At the r²SCAN+D3(BJ) level, a two-dimensional structure of BiSeBr (bismuth selenobromide) (P6_3mc) (1-layer) shows a cleavage energy of 0.24 J/m².
At the GAM level, Be_{Co} in β-cobalt (substituted fraction x = 1/27) shows a substitution energy of 0.12 eV.
At the DFT-LDA level, an IrNi3Pt3(10-11) slab (R-3) (11.0 Å slab) shows a work function of 5.36 eV.
According to r2SCAN meta-GGA, Hg_{Ga} in Ga4InSb5 (I-4) (substituted fraction x = 1/12) has a substitution energy of 1.04 eV.
At the r2SCAN meta-GGA level, a PdV4(100) slab (Fmmm) (6.1 Å slab) (remark: doubtful) shows a density of states within about 0.2 eV of the Fermi level of 0.660 states/eV per atom, a spin polarisation near the Fermi level of 9.32 % and a largest spin moment on one atom of 1.928 μB.
According to HSE06 hybrid DFT, neutral H_{i} in Ag3Ba2Bi4Y (P-4m2) (30-atom supercell, referenced to the pure elements) (remark: doubtful: it includes the strain energy of another functional's geometry) has a formation energy of -0.54 eV.
According to DFT (PBEsol), As_{Se} in BeSe4Zn3 (P-43m) (substituted fraction x = 1/16) has a substitution energy of 2.06 eV.
At the DFT (PBEsol) level, BaPd2Sb2Zr (P-3m1) shows a volume of 24.0 Å³ per atom.